Computed values

With scalar-relativistic Hartree-Fock, we obtain for an isolated pair of neutral S and Sc atoms (lowest electronic state found, head-on collision, by centre-of-mass energy) (remark: not checked against measurements) a r_min at 1000 eV of 0.4539 angstrom and a r_min at 3000 eV of 0.2954 angstrom.